Computed values

Compound	Space group	Functional	Result
CrNi15Sb4	P4/mmm	DFT (r2SCAN)	E_form -0.06 eV per atom
Sr2CoPdIn4	Amm2	DFT (r2SCAN)	per-atom electron population of the occupied Co(3d) states 7.8; occupied Co 3d band center relative to the Fermi level -2.05 eV; per-atom electron population of the occupied Pd(4d) states 9.4; occupied Pd 4d band center relative to the Fermi level -3.16 eV; per-atom electron population of the occupied In(5s) states 1.3; occupied In 5s band center relative to the Fermi level -5.51 eV